Compound	Space group	Case	Method	Remark	Result	expt.
Sn5Te6	#12	-	HSE	-	net magnetic moment 0.00 μB/atom	-
NaNbO5RbSm	#129	-	r²SCAN	-	density 5.29 g/cm³; energy above competing phases -36 meV/atom	-
downeyite (O2Se)	-	-	r2SCAN+rVV10	-	shear modulus 15 GPa; Young's modulus 38 GPa	-
As3Ge3Rb	#62	-	r²SCAN	-	formation energy -0.26 eV/atom	-
Nb2Se	#129	-	rev-vdW-DF2	-	density 7.76 g/cm³; energy above competing phases 8 meV/atom; states at Fermi level 0.65 per eV per atom	-
TiV4W (40-1) surface	#12	-	r²SCAN	-	surface energy 2.60 J/m2	-
Be4MoTa	#164	-	r²SCAN	-	volume 10.9 Å³/atom	-
Rb2CaCl4	I4/mmm	-	HSE	-	calculated least direct gap 6.31 eV	-
CoCu3Ga6 (11-20) surface	#156	-	r²SCAN	-	adsorption energy of whole NH3 in r2SCAN -0.60 eV	-
CaFeO2	P-421m	-	r2SCAN+U+rVV10	-	density 4.21 g/cm³; energy above competing phases 32 meV/atom	-
Cu3Se2TaTe2 (110) surface	#35	-	r2SCAN+rVV10	may be polar	surface energy 0.71 J/m2	-
CuCr2Te4	Fd-3m	(100) surface	RPBE	-	adsorption energy of H by RPBE 0.17 eV; adsorption energy of Cl by RPBE -0.38 eV; adsorption energy of H less that of Cl by RPBE 0.55 eV	-
Cu6Ge (01-18) surface	#166	-	r²SCAN	-	surface energy 1.47 J/m2	-
CuIn2Sc	#63	-	r²SCAN	-	bulk modulus 85 GPa	-
CCeNTh (110) surface	#123	-	r²SCAN	-	surface energy 0.82 J/m2	-
C5Hf6	#12	-	a learned potential, quasi-harmonic to first order, on a structure that the potential relaxed and DFT didn't	-	mean linear thermal expansion at 300 K by a learned potential 5.0 10⁻⁶/K; mean linear thermal expansion from 300 to 1000 K by a learned potential 5.9 10⁻⁶/K; mean Grüneisen parameter at 300 K by a learned potential 1.33; thermal pressure coefficient at 300 K by a learned potential 3.11 MPa/K	-
η-Mn3N2	-	-	r²SCAN	-	formation energy -0.58 eV/atom	formation enthalpy -191.6 kJ/mol, or -0.39722 eV/atom (η, 298 K)
Bi8Ca8MoSe32Y7	#12	-	HSEsol	the magnetic order is undecided	largest atomic moment 2.14 μB; magnetisation 0.02 T	-
AgAl2CuS4	#121	-	r²SCAN	-	electronic permittivity by r2SCAN 5.67	-
Rh2HfSn	I4/mmm	(213) surface	r²SCAN	-	work function 4.43 eV	-
wurtzite MgTe (11-20) surface	-	-	the study of adsorption in HSE06 (starting from r2SCAN's structures)	-	adsorption energy of H by HSE06 1.73 eV	-
Nb13Ti3	#221	-	r²SCAN	-	shear modulus 20 GPa; Young's modulus 57 GPa	-
thortveitite-type As2Cd2O7 (110) surface	-	-	r2SCAN+rVV10	about 0.5 eV more on a face of like energy	semilocal electron affinity 4.71 eV; semilocal ionisation energy 7.22 eV	-
As3GeInZn	#20	-	RPBE	+1.55 eV on another face	adsorption energy of N by RPBE 1.78 eV	-